DFT results

zinc-blende Ge0.5Si0.5, H_Ge by r2SCAN with HSE06 band edges (remark: a charge may not be stable) → highest stable charge state 1 e, lowest stable net charge -2 e
ZrO2 (zirconia) (Pca21), Pd_Zr by DD-RSH-CAM (remark: the carriers may be the host's own; a charge may not be stable) → highest stable charge state 2 e
2H-tungsten diselenide (P63/mmc), H_i by r2SCAN+rVV10 with HSE06 band edges (remark: not checked against measurements) → highest stable charge state 1 e
Si2ON2 (disilicon dinitride oxide) (Cmc21), F_i by HSE06 (remark: a lower state may be missing; a further charge may be stable; this method missed its lab check) → highest stable charge state 1 e, lowest stable net charge -1 e
In3AlAs4 (P-43m), C on Al's site, an ordered alloy by HSE06 (remark: this method missed its lab check) → highest stable charge state 1 e, lowest stable net charge 0.00 e
2H-tungsten disulfide (P63/mmc), Gd_W by r2SCAN+rVV10 with HSE06 band edges (remark: this method missed its lab check) → highest stable charge state 0.00 e
AlSb (F-43m), interstitial H by HSE06 → highest stable charge state 1 e, lowest stable net charge -1 e
alpha-SnO (P4/nmm), interstitial K by DD-RSH-CAM (remark: a lower state may be missing; this method missed its lab check) → highest stable charge state 1 e, lowest stable net charge 0.00 e